Computed values

MnCu₂SiS₄(100) slab [I-42m], film thickness 5.3 Å / PBEsol / net spin moment: 0.62 μB per atom
VHf₄C₅ [R-3m], neutral vanadium-on-Hf antisite defect (site 2 of 2), 30-atom host supercell / r2SCAN / average displacement of first-nearest-neighbor atoms away from the defect site: -0.080 angstrom / largest atomic shift in the host crystal: 0.096 angstrom